Calculated properties

As measured, Fe (Im-3m) has a cohesive energy of 99.3 kcal/mol (298 K). DFT-PBEsol gives Fe (Im-3m) a cohesive energy of 5.66 eV/atom. Experiment gives Zr (hcp, P63/mmc) a cohesive energy of 146 kcal/mol, or 6.33 eV per atom (heat of sublimation). r²SCAN+rVV10 predicts that zirconium (Zr) (P6$_3$/mmc, #194) has a cohesive energy of 5.96 eV/atom.